First-principles data

PET-OMAD-S (machine-learned potential) predicts that the H_i^0 defect in Hg5CdSTe5 (#8) (36-atom cell, chemical potentials of the pure elements) has a formation energy of 0.1 eV.